When the RbCa2Au4 (110) surface (Immm) is calculated with r²SCAN, the surface energy σ is 0.5 J m⁻².
We ran r²SCAN on La3PrSi4O5N6 (P213) and found that its K_0 is 129 GPa.